RbK2NaMg6Sn2O12 in Cmcm was studied in HSE06, where its calculated E<sub>g</sub> (direct) equals 5.11 eV.